{"compound": "V5Au", "space_group": "Cmmm", "method": "r²SCAN", "DOS near EF (about ±0.2 eV) [states/eV per atom]": 0.870}
{"compound": "Mg2Pd3Sn2", "space_group": "R3m", "method": "GGA-PBEsol", "DOS near EF (about ±0.2 eV) [states/eV per atom]": 0.380, "isotropic shear modulus μ (Hill approximation) [GPa]": 34.98, "E_VRH [GPa]": 94.45, "single-crystal elastic constant C11 [GPa]": 163.9, "single-crystal elastic constant C12 [GPa]": 92.93, "single-crystal elastic constant C13 [GPa]": 65.59}
{"compound": "La2InSn3Al4", "space_group": "Amm2", "system": "on the lattice of La2InGa3Al4", "method": "r²SCAN", "DOS near EF (about ±0.2 eV) [states/eV per atom]": 0.421}
{"compound": "Ba2SrInC", "space_group": "No. 123", "method": "r²SCAN", "DOS near EF (about ±0.2 eV) [states/eV per atom]": 1.582, "Drude ħω_p (rms average over x, y and z) [eV]": 3.879, "bare in-plane plasma frequency ωp,ab [eV]": 4.196, "ωp ∥ c [eV]": 3.152, "orientation-averaged ρλ product [10⁻¹⁶ Ω m²]": 12.38, "in-plane ρλ product [10⁻¹⁶ Ω m²]": 12.44}
{"compound": "As3BN4", "space_group": "No. 215", "method": "PBEsol+SOC", "DOS near EF (about ±0.2 eV) [states/eV per atom]": 0.543}
{"compound": "PtCu", "space_group": "No. 59", "method": "vdW-DF-cx", "DOS near EF (about ±0.2 eV) [states/eV per atom]": 0.872, "average vF [10⁵ m/s]": 3.504}
{"compound": "A15 Ta3Au", "method": "LDA", "DOS near EF (about ±0.2 eV) [states/eV per atom]": 1.488}
{"compound": "NiPS", "space_group": "No. 156", "method": "LDA", "DOS near EF (about ±0.2 eV) [states/eV per atom]": 0.444, "average vF [10⁵ m/s]": 6.240}
{"compound": "Li2MgSnTe4", "space_group": "No. 10", "method": "HSE", "DOS near EF (about ±0.2 eV) [states/eV per atom]": 0.245}
{"compound": "purple plague (AuAl2)", "method": "LAK", "DOS near EF (about ±0.2 eV) [states/eV per atom]": 0.292, "average vF [10⁵ m/s]": 11.32}
{"compound": "ZrPtSe2Te2", "space_group": "P3m1", "system": "+1.5% uniaxial strain along [11-20]", "method": "optB88-vdW", "DOS near EF (about ±0.2 eV) [states/eV per atom]": 0.228}
{"compound": "TiNb6In", "space_group": "No. 200", "method": "GGA-PBEsol", "DOS near EF (about ±0.2 eV) [states/eV per atom]": 1.186, "isotropic shear modulus μ (Hill approximation) [GPa]": 57.83, "E_VRH [GPa]": 155.7, "single-crystal elastic constant C11 [GPa]": 260.8, "single-crystal elastic constant C12 [GPa]": 123.0, "single-crystal elastic constant C44 [GPa]": 51.43}
{"compound": "HfMoSn", "space_group": "No. 139", "method": "r2SCAN+SOC", "DOS near EF (about ±0.2 eV) [states/eV per atom]": 0.638}
{"compound": "Sc4PSe3", "space_group": "Pm-3m", "system": "-1% biaxial strain in the (111) plane", "method": "HSE", "remark": "doubtful", "DOS near EF (about ±0.2 eV) [states/eV per atom]": 0.458}
{"compound": "Ti2GaN", "space_group": "No. 166", "system": "+0.75% shear strain between [1-100] and [0001]", "method": "AM05", "DOS near EF (about ±0.2 eV) [states/eV per atom]": 0.418, "average vF [10⁵ m/s]": 3.359, "E_strained − E_unstrained [meV atom⁻¹]": 0.227, "shear component of the stress tensor [GPa]": 0.773}
{"compound": "YMn2Ga2C", "space_group": "No. 123", "method": "r2SCAN+rVV10", "DOS near EF (about ±0.2 eV) [states/eV per atom]": 0.356, "spin polarisation of the electronic states near the Fermi level [%]": 37.05, "highest spin moment of any atom [μ_B]": 2.704}